HSE run on missing O atom with added F near the Al2O3-on-Ga-terminated-GaAs(001) interface, 0.1 Å into the amorphous Al2O3 from interface 1, the upper cation-terminated (001) face of GaAs against Al2O3 (remark: one site in one model) finished: net spin moment (charge state +1) = 0.00 μB, length of the F atom's shortest bond, to Al (charge state +1) = 1.743 Å, intrinsic atomic orbital (IAO) charge of the F atom (charge state +1) = -0.51 e
HSE run on a Ge vacancy near the interface of SiO2 on relaxed Si0.25Ge0.75(001), 6.1 Å into the Si0.25Ge0.75 from interface 2, at a site bonded to 3 Ge + 1 Si (remark: one site in one model) finished: net spin moment (charge state -3) = 1 μB, shortest distance across the vacancy, Si-Ge (charge state -3) = 3.18 Å, largest Hirshfeld spin of one atom, on Ge (charge state -3) = 0.21 μB
HSE run on F on N's site with added H near the interface of Al2O3 on GaN(0001), 4.7 Å into the GaN from interface 1, the Ga face, (0001), of GaN against Al2O3 (remark: one site in one model; its depth differs with its charge) finished: net spin moment (charge state +3) = 0.00 μB
HSE run on O vacancy close to the o-HfO2(100)/a-Al2O3 heterointerface, 1.0 Å into the amorphous Al2O3 from interface 2, at a site bonded to 2 Al + 1 Hf (remark: one site in one model) finished: net spin moment (charge state +1) = 1 μB, shortest distance across the vacancy, Al-Al (charge state +1) = 3.15 Å, largest Hirshfeld spin of one atom, on Al (charge state +1) = 0.36 μB
HSE run on missing arsenic atom near the interface of In0.5Al0.5As coherently grown on In0.5Ga0.5As(001), 9.5 Å into the In0.5Ga0.5As from interface 2, at a site bonded to 2 Ga + 2 In (remark: one site in one model) finished: net spin moment (charge state +3) = 0.00 μB, shortest distance across the vacancy, In-In (charge state +3) = 4.97 Å
HSE run on Si vacancy near the interface of nitrided SiO2 on Si0.75Ge0.25(110) strained to Si, 2.7 Å into the Si0.75Ge0.25 from interface 1, at a site bonded to 2 Ge + 2 Si (remark: one site in one model) finished: net spin moment (charge state -2) = 0.00 μB, shortest distance across the vacancy, Si-Ge (charge state -2) = 2.62 Å
HSE run on substitutional Se replacing the dangling-bond N of the Ga3 back-bonded site near a Si3N4–polar Al0.25Ga0.75N interface, 1.0 Å into the Al0.25Ga0.75N from interface 2, the N face, (000-1), of Al0.25Ga0.75N against Si3N4 (remark: one site in one model) finished: net spin moment (charge state +1) = 1 μB, length of the Se atom's shortest bond, to Ga (charge state +1) = 2.320 Å, intrinsic atomic orbital (IAO) charge of the Se atom (charge state +1) = 0.03 e, largest Hirshfeld spin of one atom, on N (charge state +1) = 0.55 μB
HSE06+D3(BJ) run on an O vacancy with added N near the interface of amorphous HfO2 on monolayer MoS2, 1.1 Å into the amorphous HfO2 from interface 1 (remark: one site in one model; the defect moves or rebonds away from this site) finished: net spin moment (charge state +3) = 0.00 μB, length of the N atom's shortest bond, to O (charge state +3) = 1.430 Å, intrinsic atomic orbital (IAO) charge of the N atom (charge state +3) = -0.14 e
HSE run on an In vacancy near the interface of pseudomorphic In0.5Ga0.5As on InP(001), 8.1 Å into the In0.5Ga0.5As from interface 1, at a site bonded to 4 As (remark: one site in one model) finished: net spin moment (charge state -2) = 1 μB, shortest distance across the vacancy, As-As (charge state -2) = 3.52 Å, largest Hirshfeld spin of one atom, on As (charge state -2) = 0.52 μB
HSE run on substitutional N on the O site near the interface of SiO2 on the polar faces of Al0.25Ga0.75N, 2.1 Å into the amorphous SiO2 from interface 2, the N face, (000-1), of Al0.25Ga0.75N against SiO2, at a site bonded to 1 Ga + 1 Si (remark: one site in one model) finished: net spin moment (charge state +1) = 0.00 μB, length of the N atom's shortest bond, to O (charge state +1) = 1.476 Å, intrinsic atomic orbital (IAO) charge of the N atom (charge state +1) = -0.60 e
HSE run on near-interfacial V_Si center in a SiO2-on-Si(111) stack, 1.9 Å into the Si from interface 1, at a site bonded to 4 Si (remark: one site in one model; the carrier is trapped on other atoms nearby) finished: net spin moment (charge state -2) = 0.00 μB, shortest distance across the vacancy, Si-Si (charge state -2) = 2.43 Å
HSE06+D3(BJ) run on interstitial H near the interface of amorphous Al2O3 on SnO(001), 0.0 Å into the SnO from interface 1, bonded to 1 O at charge +1, bonded to 1 Sn at charge -1 (remark: one site in one model) finished: net spin moment (charge state +1) = 0.00 μB, length of the H atom's shortest bond, to O (charge state +1) = 0.978 Å, intrinsic atomic orbital (IAO) charge of the H atom (charge state +1) = 0.40 e